Simulation summary

[PET-OMat-S (machine-learned potential)] rhombohedral ordered Si₀.₅Ge₀.₅(112̄0) surface (No. 166), d_slab = 7.9 Å, hydrogen termination: γ (relative to bulk and molecular H₂) = 0.161 J m-2